DFT results

Hf6GeBi2 in P-6 was studied in DFT-PBEsol, where its electronic DOS in a window of about ±0.4 eV centered on the Fermi energy equals 0.673 states/eV per atom.
Measurements on GeSe2 (amorphous) find an optical gap of 2.24 eV (298 K, approximate). germanium(IV) selenide in P2_1/c was studied in HSE12s, where its calculated energy gap equals 2.5 eV.
Within PET-OMat-S (machine-learned potential), Ir2NiPtCu6 in Pm is found to have an elastic-constant Debye temperature TD of 342.4 K.
Mg2Zn4S4TeSe in Cm was studied in DFT-PBEsol, where its electron band mass equals 0.17 m0.